CHOH on Mo(110) with 8.9 preadsorbed Cl atoms per nm², simulation cell of 1.12 nm² in the surface plane by r2SCAN+rVV10//rev-vdW-DF2 (remark: the same calculation in rev-vdW-DF2 missed its lab check on clean surfaces; an adsorbed state may be short-lived) => change in adsorption energy from the clean surface (positive if weaker) 1.19 eV
NH2 adsorbed on Ru(0001) precovered with 1.9 chd per nm², 1.59 nm² cell, chd: 1,3-cyclohexadiene by optB88-vdW//rev-vdW-DF2 (remark: the same calculation in rev-vdW-DF2 missed its lab check on clean surfaces; the clean surface's cell may differ in width) => change in adsorption energy from the clean surface (positive if weaker) 0.06 eV